Compound	Case	Theory	Remark	Energy relative to N on the surface [eV]
interstitially dissolved nitrogen just under the stepped (321) face of molybdenum	least strongly bound atom of the N adlayer (5.4 nm⁻², 3 per cell), lowest-energy site at a depth of up to 2.15 Å, other adatoms remaining on the surface	RPBE on rescaled rev-vdW-DF2 geometries	the same calculation in rev-vdW-DF2 missed its lab check on pure metals	1.33